Computed values

## trigonal GaBaGeH in P3m1, #156
r2SCAN results
total magnetic moment per atom: 0.00 μB per atom

## tetragonal Mo2B in I4/mcm, #140
r²SCAN+rVV10 results
total magnetic moment per atom: 0.00 μB per atom

## Nb5As4 in I4/m
PBE results
total magnetic moment per atom: 0.00 μB per atom

## hexagonal Ta2CS in P6_3/mmc, #194
r²SCAN+rVV10 results
total magnetic moment per atom: 0.00 μB per atom

## orthorhombic Zr2CeO6 in Pmmn, #59
r²SCAN+rVV10 results
total magnetic moment per atom: 0.00 μB per atom

## triclinic WRaOS3 in P1, #1
r²SCAN+rVV10 results
total magnetic moment per atom: 0.00 μB per atom

## monoclinic BeHg2F6 in C2/c, #15
r²SCAN+rVV10 results
total magnetic moment per atom: 0.00 μB per atom

## hexagonal CuTmO2 in P6_3/mmc, #194
r2SCAN results
remark: 4f moments left out
total magnetic moment per atom: 0.00 μB per atom